Calculated properties

crystal	space group	system	functional	remark	result
Ag2Au2Sn intermetallic	R-3m, No. 166	-	r2SCAN+rVV10	-	calculated bandgap 0.0 eV
Li3GeAs3Te7	P1, No. 1	-	DFT (r2SCAN)	-	V/N 28 Å3/atom
ZnIn2SiN4	Pc, No. 7	-	DFT (r2SCAN)	-	shear modulus μ 82 GPa; elastic modulus 211 GPa
K2PrSbS4	Cm, No. 8	-	r2SCAN+rVV10	4f levels left out	calculated bandgap 1.0 eV
LiMgAlF6 (lithium magnesium aluminum fluoride)	P-31c, No. 163	temperature: 300	Boltzmann equation in r2SCAN	-	average κ_L (r2SCAN, 300 K) 7.5 W/m·K; 300 K lattice thermal conductivity (LTC) in the lowest-κ direction from r2SCAN Boltzmann transport calculations 7.43 W/m·K; highest-to-lowest directional ratio of lattice thermal conductivity κ_l at room temperature obtained by solving the BTE with r2SCAN force constants 1.02; ⟨Γ/ω⟩ (phonon BTE, r2SCAN, 300 K) 1.90 %; Wigner coherence term as a fraction of the total lattice thermal conductivity at room temperature (r2SCAN, Boltzmann transport) 10.00 %
beta-K2SO4-type barium orthosilicate	-	-	r2SCAN0	-	static dielectric constant 15
In5As3Se3	Pmm2	-	derived from AMSET without the carriers' screening of phonons (r2SCAN's bands fitted to HSE06's, with spin-orbit coupling), and from the phonons' Boltzmann equation (r2SCAN+rVV10)	-	p-type zT_max at 600 K with κ_lat extrapolated from 300 K 0.26
Si2P2O	P-3m1	-	hybrid DFT (HSE06)	-	calculated bandgap 2.9 eV
Sc3B4O	R-3m, No. 166	spin-orbit: if heavy	DFT (r2SCAN)	-	minimum over directions of the phonon-limited resistivity ρ at room temperature (r2SCAN, with SOC correction if any) 17.13 uOhm cm; ρ_max/ρ_min over directions (r2SCAN, SOC-corrected where applicable) 1.39; electrical resistivity due to phonon scattering at 77 K in the Ziman approximation, using r2SCAN with any correction for spin-orbit interaction 0.51 uOhm cm; phonon-limited temperature coefficient of resistivity α (300 K) 0.524 % per K; τ_Drude (300 K, r2SCAN, SOC-corrected where applicable) 20.0 fs; bare plasma frequency from the r2SCAN functional, after any correction for spin-orbit effects 3.59 eV
Ca2Rh3In intermetallic	R-3m, No. 166	spin-orbit: if heavy	anisotropic Eliashberg theory in r2SCAN	-	anisotropic Eliashberg T_c (r2SCAN, with any spin-orbit correction) 1.1 K
V2W2FeB4 (vanadium tungsten iron boride)	C2/m, No. 12	gap: HSE06	r2SCAN, with independent particles	-	absorber thickness for OD = 3 at λ = 193 nm 46 nm; film refractive index at 193 nm 1.92; k (film, λ = 193 nm) 2.28
Ba2AgScO4 (barium silver scandium oxide)	P4/mmm, No. 123	(110) slab	DFT (r2SCAN)	may be polar	γ_surf 1.8 J/m²